Formula  Space group  Theory  Remark  Result
hexagonal SnNaP  P6_3mc, No. 186  r2SCAN meta-GGA  -  largest principal effective mass of holes 3.73 m0; VB1–VB2 splitting at the VBM 0.93 eV; p-type Nv*K* 13.3
Na3SbS3  P213  r2SCAN meta-GGA  -  largest principal effective mass of holes 6.45 m0; VB1–VB2 splitting at the VBM 0.04 eV; minimum energy separation to the next conduction band for states near the CBM 0.00 eV; closest approach in energy of the top valence band to the next lower band around the VBM 0.00 eV; splitting between the spin-up and spin-down conduction band minima 0.00 eV; absolute VBM offset between spin channels 0.00 eV
ZnIn2S4  R3m  a calculation of effective masses (r2SCAN on HSE06+D3's structure, without spin-orbit coupling)  or more  largest principal effective mass of holes 50 m0
rhombohedral Ga2MgTe2S2  R-3m, No. 166  r2SCAN+rVV10  -  largest principal effective mass of holes 2.17 m0; VB1–VB2 splitting at the VBM 0.00 eV; minimum energy separation to the next conduction band for states near the CBM 0.55 eV; closest approach in energy of the top valence band to the next lower band around the VBM 0.00 eV; electron Fermi surface complexity factor 8.0
CdCN2  R3m  r2SCAN meta-GGA  -  largest principal effective mass of holes 1.43 m0; VB1–VB2 splitting at the VBM 0.00 eV; minimum vertical separation between the two lowest conduction bands near the CBM 4.41 eV; closest approach in energy of the top valence band to the next lower band around the VBM 0.00 eV
NiAs-type MgS  -  r2SCAN+rVV10  -  largest principal effective mass of holes 2.90 m0; VB1–VB2 splitting at the VBM 0.00 eV; minimum energy separation to the next conduction band for states near the CBM 0.76 eV; closest approach in energy of the top valence band to the next lower band around the VBM 0.00 eV
tetragonal Sn2InI4Cl  I4/mcm, No. 140  r2SCAN meta-GGA  -  largest principal effective mass of holes 1.39 m0; hole density-of-states effective mass 2.13 m0; VB1–VB2 splitting at the VBM 0.40 eV; closest approach in energy of the top valence band to the next lower band around the VBM 0.04 eV; mean effective mass ratio max(me*, mh*)/min(me*, mh*) 1.82; average effective mass of the heavier carrier 1.13 m0
I-WCu2Se4  -  r2SCAN meta-GGA  -  largest principal effective mass of holes 16.082 m0; VB1–VB2 splitting at the VBM 0.06 eV
orthorhombic Ga3AsP2  Imm2, No. 44  r2SCAN meta-GGA  -  largest principal effective mass of holes 0.88 m0; VB1–VB2 splitting at the VBM 0.05 eV; electron Fermi surface complexity factor 7.1
orthorhombic SnPbS2  Pmc2_1, No. 26  r2SCAN+rVV10  -  largest principal effective mass of holes 1.30 m0; VB1–VB2 splitting at the VBM 0.52 eV; minimum energy separation to the next conduction band for states near the CBM 0.69 eV; closest approach in energy of the top valence band to the next lower band around the VBM 0.19 eV; splitting between the spin-up and spin-down conduction band minima 0.00 eV; absolute VBM offset between spin channels 0.00 eV
double perovskite AuBiCs2Br6  -  r2SCAN+rVV10  -  largest principal effective mass of holes 0.30 m0; VB1–VB2 splitting at the VBM 0.61 eV; minimum energy separation to the next conduction band for states near the CBM 2.90 eV; closest approach in energy of the top valence band to the next lower band around the VBM 0.51 eV; largest effective mass of either carrier type along any direction 0.30 m0; greater of the density-of-states masses mde and mdh 0.84 m0
cubic Li3Sb  Fm-3m, No. 225  r2SCAN meta-GGA  -  largest principal effective mass of holes 0.36 m0; VB1–VB2 splitting at the VBM 0.31 eV; minimum energy separation to the next conduction band for states near the CBM 2.23 eV; closest approach in energy of the top valence band to the next lower band around the VBM 0.00 eV; splitting between the spin-up and spin-down conduction band minima 0.00 eV; absolute VBM offset between spin channels 0.00 eV
ThTaN3  Pm-3m  r2SCAN+rVV10  -  largest principal effective mass of holes 0.30 m0; VB1–VB2 splitting at the VBM 0.00 eV; minimum energy separation to the next conduction band for states near the CBM 0.00 eV; closest approach in energy of the top valence band to the next lower band around the VBM 0.00 eV; splitting between the spin-up and spin-down conduction band minima 0.00 eV; absolute VBM offset between spin channels 0.00 eV
tetragonal ReAgO4  I4_1/a, No. 88  r2SCAN meta-GGA  -  largest principal effective mass of holes 49.26 m0; VB1–VB2 splitting at the VBM 0.20 eV; minimum energy separation to the next conduction band for states near the CBM 0.16 eV; closest approach in energy of the top valence band to the next lower band around the VBM 0.00 eV; splitting between the spin-up and spin-down conduction band minima 0.00 eV; absolute VBM offset between spin channels 0.00 eV
BaMg2Sb2  P-3m1  r2SCAN+rVV10  -  largest principal effective mass of holes 0.66 m0; VB1–VB2 splitting at the VBM 0.00 eV; minimum energy separation to the next conduction band for states near the CBM 1.44 eV; closest approach in energy of the top valence band to the next lower band around the VBM 0.00 eV; splitting between the spin-up and spin-down conduction band minima 0.00 eV; absolute VBM offset between spin channels 0.00 eV
tetragonal FeNaSe2  I-42d, No. 122  r2SCAN+rVV10  -  largest principal effective mass of holes 7.95 m0; VB1–VB2 splitting at the VBM 0.48 eV; minimum energy separation to the next conduction band for states near the CBM 0.12 eV; closest approach in energy of the top valence band to the next lower band around the VBM 0.35 eV